zirconium phosphate sulfate (Pc, monoclinic) by r²SCAN+rVV10 => density 3.17 g/cm³, energy above competing phases -11 meV/atom, cohesive energy 6.04 eV/atom
CaCeO$_8$P$_2$ (I-4m2, tetragonal) by r²SCAN+rVV10 => density 4.18 g/cm³, energy above competing phases -49 meV/atom, cohesive energy 6.16 eV/atom
O$_{12}$V$_2$Y$_5$ (P-1, triclinic) by r²SCAN+U => density 5.07 g/cm³, energy above competing phases 10 meV/atom
Cu3MgAs4O14 (P1) by r²SCAN+U => density 4.46 g/cm³, energy above competing phases 20 meV/atom
La3Rh7Pd2 (R-3m) by r²SCAN => density 10.24 g/cm³, energy above competing phases 13 meV/atom, cohesive energy 5.44 eV/atom, states at Fermi level 0.78 per eV per atom
La3Pd5 (P-62m), no spin by r²SCAN => density 8.75 g/cm³, cohesive energy 4.91 eV/atom, states at Fermi level 0.394 per eV per atom
InAsTe3 (R3m) by r²SCAN+rVV10 => density 6.40 g/cm³, energy above competing phases 41 meV/atom, cohesive energy 2.82 eV/atom
N$_4$ScTi$_3$ (R-3m, rhombohedral) by r²SCAN => density 5.14 g/cm³, energy above competing phases 3 meV/atom, cohesive energy 6.65 eV/atom, states at Fermi level 0.34 per eV per atom
LaN$_2$Th (R-3m, rhombohedral) by r²SCAN => density 9.24 g/cm³, energy above competing phases -12 meV/atom, cohesive energy 6.56 eV/atom, states at Fermi level 0.33 per eV per atom
Na3GaS3 (P21/c) by r²SCAN => density 2.49 g/cm³, energy above competing phases -2 meV/atom, cohesive energy 3.36 eV/atom
magnesium thiogallate (I-4, tetragonal) by r²SCAN+rVV10 => density 3.17 g/cm³, energy above competing phases 13 meV/atom, cohesive energy 3.96 eV/atom
NiZn$_4$ (I4/m, tetragonal) by r²SCAN => density 8.26 g/cm³, energy above competing phases 47 meV/atom, cohesive energy 2.23 eV/atom, states at Fermi level 0.23 per eV per atom
rutile magnesium fluoride by r²SCAN => density 3.18 g/cm³, energy above competing phases -3803 meV/atom, cohesive energy 4.99 eV/atom [experimental value: density = 3.15 g/cm³ (sellaite, 298 K), cohesive energy = 4.91 eV per atom (heats of formation)]
B$_2$CrMn (Amm2, orthorhombic) by GGA-PBEsol => density 6.58 g/cm³, energy above competing phases 21 meV/atom, states at Fermi level 0.52 per eV per atom
GaO$_8$RbSe$_2$ (P321, trigonal) by r²SCAN+rVV10 => density 4.07 g/cm³, energy above competing phases 63 meV/atom, cohesive energy 3.89 eV/atom
CuMgInTe3 (I-42d) by r²SCAN => density 5.15 g/cm³, energy above competing phases 16 meV/atom, cohesive energy 3.05 eV/atom